Calculated properties

We ran HSE on CsAlC2S3O3 (P1) and found that its heat of formation is -1.1 eV per atom.
We ran LDA on Sr$_2$BaBN$_3$ (P4/mmm, No. 123) and found that its heat of formation is -1.3 eV per atom.
We ran PET-OMat-S (machine-learned potential) on Au$_4$Al$_3$ (I4/mmm, No. 139) and found that its heat of formation is -0.4 eV per atom.
When Co4In3Ge (Pmmm) is calculated with r2SCAN+rVV10 (remark: doubtful: it includes the strain energy of another functional's geometry), the heat of formation is 0.1 eV per atom.
When LaYO$_2$BrI (Imm2, No. 44) is calculated with SCAN+rVV10, the heat of formation is -3.3 eV per atom.
When HfSnO$_4$ (P-42$_1$m, No. 113) is calculated with GGA-PBEsol, the heat of formation is -2.6 eV per atom.
We ran r²SCAN on Ag$_2$SiS$_3$ (P2$_1$/c, No. 14) and found that its heat of formation is -0.5 eV per atom.
When YZrCu2Al2 (P-6m2) is calculated with SOGGA11, the heat of formation is -0.5 eV per atom.
We ran HSE on ZrPtAl (P-62m, No. 189) and found that its heat of formation is -1.2 eV per atom.
When Na$_2$TeO$_4$ (I4/mmm, No. 139) is calculated with GGA-PBEsol, the heat of formation is -1.4 eV per atom. In the lab, Na2TeO4 (phase not stated) shows a formation enthalpy of -1.94 eV/atom (298 K).
When ZnGaSn (Fmmm) is calculated with HSE (remark: doubtful: it relaxed to a cell whose proportions differ from the given one's by over 8%), the heat of formation is 0.1 eV per atom.
When In$_3$Al$_2$P$_3$As$_2$ (R3m, No. 160) is calculated with PET-OMat-S (machine-learned potential), the heat of formation is -0.3 eV per atom.
We ran GGA-PBEsol on Al$_4$NP$_2$As (Amm2, No. 38) and found that its heat of formation is -0.5 eV per atom.
We ran PET-OMat-S (machine-learned potential) on In$_6$P$_3$BiSb$_2$ (P3m1, No. 156) and found that its heat of formation is -0.1 eV per atom.
When Na$_2$HgCl$_2$Br$_2$ (C2, No. 5) is calculated with LDA (remark: doubtful: it includes the strain energy of another functional's geometry), the heat of formation is -1.3 eV per atom.
When Sc$_2$O (P-3m1, No. 164) is calculated with MACE-MPA-0 (machine-learned potential), the heat of formation is -2.1 eV per atom.
When TaNbW$_2$ (Fm-3m, No. 225) is calculated with r²SCAN, the heat of formation is -0.1 eV per atom.
When Y$_2$CuSn (P4/mmm, No. 123) is calculated with GAM (remark: doubtful: it relaxed to a cell whose proportions differ from the given one's by over 8%), the heat of formation is -0.3 eV per atom.
We ran GGA-PBEsol on ScPtCu (I4mm, No. 107) and found that its heat of formation is -0.7 eV per atom.
We ran HSE on W$_2$AlGaS$_8$ (Cm, No. 8) and found that its heat of formation is -0.6 eV per atom.
When LaCuZn2Al (Imm2) is calculated with GGA-PBEsol, the heat of formation is -0.3 eV per atom.
We ran MACE-MPA-0 (machine-learned potential) on SrGe2 (R-3m) and found that its heat of formation is -0.4 eV per atom.
When Ta$_2$MoPd (Fm-3m, No. 225) is calculated with PET-OMat-S (machine-learned potential), the heat of formation is -0.1 eV per atom.
When HfSe (P6$_3$/mmc, No. 194) is calculated with SCAN (remark: doubtful: it includes the strain energy of another functional's geometry), the heat of formation is -1.2 eV per atom.